Within HSE06 on r2SCAN geometries, a Zn atom (bonded to 4 O; 3.67 Å from the defect) at interstitial H (charge -1; as a hydroxyl; nearest metals Zn at 2.5 Å, Zn at 2.5 Å, Zn at 3.2 Å, Ga at 3.6 Å and In at 3.6 Å) in amorphous InGaZnO4 of low density (4.75 g/cm³) (remark: such values missed their lab check; a learned potential made the glass; metals trap two of the electrons, and in HSE06 such forms are almost never as stable as charge +1; the sign means little, as η is near 1) is found to have a zinc-67 quadrupolar coupling C_Q of -26.8 MHz.
A Zn atom (bonded to 4 O; 3.99 Å from the defect) at an O vacancy holding one H (charge -1; as H on metal; the missing O was bonded to 1 In, 2 Ga and 1 Zn; nearest metals Ga at 1.7 Å, Ga at 1.7 Å, Zn at 1.9 Å, In at 2.6 Å and Ga at 3.2 Å) in amorphous phase of In-Ga-Zn-O with 1:3:6 cation stoichiometry was studied in HSE06 on r2SCAN geometries (remark: such values missed their lab check; a learned potential made the glass; metals trap two of the electrons, and in HSE06 such forms are almost never as stable as charge +1), where its zinc-67 quadrupolar coupling C_Q equals -21.7 MHz.
Within r²SCAN, a Zn atom (bonded to 4 O; 3.51 Å from the defect) at an O vacancy holding two H (charge 0; as two H on metals; the missing O was bonded to 4 In; nearest metals In at 2.3 Å, In at 2.6 Å, In at 2.6 Å, In at 2.8 Å and Zn at 3.0 Å) in amorphous ternary oxide containing indium and zinc in a mole ratio of 1 to 2 (remark: such values missed their lab check; a learned potential made the glass) is found to have a zinc-67 quadrupolar coupling C_Q of 32.3 MHz and a quadrupole asymmetry parameter η of 0.58.